First-principles data

Formula & Symmetry & Functional & Remark & Energy of mixing ΔE_mix (reference states: Rb2Li2SiO4 and Cs2Li2SiO4, both in space group P-1) [meV/atom] \\
\hline
Cs3RbLi4Si2O8 & P1 & PBE0 & doubtful: it includes the strain energy of another functional's geometry & 1.094 \\